Within r²SCAN+rVV10, the (031) surface of InSn2As (Pmmn) is found to have a surface energy γ of 0.76 J/m^2.
Within r²SCAN+rVV10, HfMgBi2O8 (Imm2) is found to have a G-modulus of 74 GPa and a Young modulus of 193 GPa.
ZrAlFe3MgO9 (P3c1) was studied in r2SCAN, where its calculated density equals 4.73 g/cm³, its decomposition energy ΔE_d (compound minus competing phases) equals 114 meV atom⁻¹ and its cohesive energy E_c equals 5.81 eV per atom.
Within r2SCAN, Cr3SiTe3 (R-3m) is found to have a noncollinear stabilization energy relative to the most stable collinear configuration of 17.3 meV per magnetic atom, an energy gain of noncollinear order at fixed geometry of 20.5 meV per magnetic atom, an energy lowering from the most stable planar or collinear to a non-coplanar spin structure of 0.0 meV per magnetic atom, an energy gain of the lowest magnetic state found (collinear or noncollinear) over the trial's own order of 17.3 meV per magnetic atom, a spin-spin angle θ_ij of the nearest noncollinear pair of 120 ° and a m_net per magnetic atom (spins free to rotate) of 0.00 μ_B.
Ge2BN3Cl2 (P321) (no spin) was studied in r²SCAN+rVV10, where its mean atomic volume equals 20.3 A^3/atom.
Within r2SCAN, the (10-2) face of Rb3K11Se3P4O16 (P1) is found to have a surface energy γ of 0.27 J/m^2.
Within r²SCAN+rVV10, CoHf2SrP4 (R3m) is found to have a calculated density of 6.83 g/cm³, a decomposition energy ΔE_d (compound minus competing phases) of 97 meV atom⁻¹, a cohesive energy E_c of 5.42 eV per atom and a density of states at the Fermi energy of 0.32 per eV per atom.
Within r2SCAN, LiCuMgSiS4 (I-4) is found to have a net magnetic moment μ of 0.00 μ_B/atom.
Within r2SCAN, the (110) face of FeSc2 (P-1) is found to have a surface energy γ of 1.33 J/m^2.
Mn4SiB2 (Cmmm) was studied in r2SCAN, where its mean atomic volume equals 10.4 A^3/atom.
Within r2SCAN, the (131) face of Sn4Ba3Ge2 (C2/m) is found to have a workfunction of 3.33 eV.
Cu4KAsTe (R3m) was studied in HSE06+D3, where its formation energy per atom equals -0.27 eV per atom.
Within r2SCAN, YMo3O6 (C2/m) is found to have a formation energy per atom of -2.26 eV per atom.
Within PBEsol, PdFe2Nb3 (Fd-3m) is found to have a G-modulus of 28 GPa and a Young modulus of 82 GPa.
SiS3 (C2) was studied in r²SCAN+rVV10, where its mean atomic volume equals 26.5 A^3/atom.
Within r²SCAN+rVV10, tellurium disulfide (Ama2) (spin-restricted) is found to have a mean atomic volume of 29.9 A^3/atom.